Task: estimate the r2SCAN result for ordered Li₃Sb₀.₅As₀.₅ in P4/mmm.
Answer: energy of mixing from Li3Sb and Li3As in the Fm-3m structure 12.09 meV/atom